DFT results

Crystal	Space group	expt.	Functional	Formation enthalpy [eV/atom]
Cu1 Pt1 Zn2	I4/mmm	-	r2SCAN+rVV10	-0.40
LiLaCuAl	F-43m	-	r2SCAN	-0.26
Br36 I1 Rb12 U5	P-1	-	r2SCAN+U	-1.69
Au (gold)	-	-	r2SCAN+rVV10	0.00
Ba2As2O7 (barium pyroarsenate)	P-1	-	HSE06	-2.16
LaZr35	P6/mmm	-	r2SCAN	0.03
CrVO4-type gallium orthophosphate	-	GaPO4 (trigonal, P3121): formation enthalpy -1413 kJ/mol	r2SCAN	-2.28
TiTaSe4	P2/m	-	rev-vdW-DF2	-0.98
Ge1 Hf3	P42/n	-	r2SCAN	-0.52
Au1 Ga1 Mg1	P-62m	-	r2SCAN	-0.45
Ir1 Ni1 P6	C2/m	-	r2SCAN	-0.50
In5 Te2 Th2	I4/mmm	-	r2SCAN+rVV10	-0.68
Cr1 Ir5 Mn5 Pd1 Rh1	I4mm	-	r2SCAN	-0.40
B4 Ge1 O7	P2/c	-	r2SCAN	-2.28
Bi2Ru2O7	Fd-3m	-	r2SCAN	-1.23
Al8 Os1 Re7 Si8	I4mm	-	r2SCAN	-0.49